Simulation summary

According to PET-OMat-S (machine-learned potential), MgPb2Se3 (magnesium lead selenide) [P-3m1] (-1.2% biaxial strain in the (0001) plane) has a volume of 26.5 Å³/atom.
According to MACE-MPA-0 (machine-learned potential), Ta3Nb3Ir2 [R32] has a volume of 17.2 Å³/atom.
At the r²SCAN+rVV10 level, Rb3YCl6 (rubidium yttrium chloride) [R-3] shows a volume of 34.2 Å³/atom.
According to r²SCAN+SOC, ZrTaSi (zirconium tantalum silicide) [P4/nmm] has a volume of 18.1 Å³/atom.
At the MACE-MPA-0 (machine-learned potential) level, Ba2ZrSnO6 (barium zirconium tin oxide) [Fm-3m] shows a volume of 15.0 Å³/atom.
According to r²SCAN+rVV10, TiCoSi [P-62m] has a volume of 12.6 Å³/atom.
According to hybrid DFT (HSE06), CdZrGeO5 [C2/c] has a volume of 14.4 Å³/atom.
At the vdW-DF-cx level, Sc3In4Si2 (scandium indium silicide) [P-62m] shows a volume of 21.0 Å³/atom.
At the r²SCAN+D3(BJ) level, strontium thioaluminate [I422] shows a volume of 23.1 Å³/atom.
According to hybrid DFT (HSE06), ZrIrRhIn intermetallic [I-4m2] has a volume of 16.8 Å³/atom.
According to r²SCAN+D3(BJ), V3Cu2 intermetallic [I4/mmm] (at 6 GPa) has a volume of 11.9 Å³/atom.
At the DFT (PBEsol) level, RbTl2NbSe4 (rubidium thallium niobium selenide) [I-42m] shows a volume of 31.2 Å³/atom.
At the PET-OMat-S (machine-learned potential) level, ordered HfZr0.5Ti0.5N [Amm2] shows a volume of 14.9 Å³/atom.
According to PET-OMat-S (machine-learned potential), Ti6N (titanium nitride) [P-31m] has a volume of 15.5 Å³/atom.
At the hybrid DFT (HSE06) level, thallium(I) orthovanadate [Imm2] shows a volume of 20.7 Å³/atom.
According to DFT (r2SCAN), SrGe3Si [I4mm] has a volume of 21.7 Å³/atom.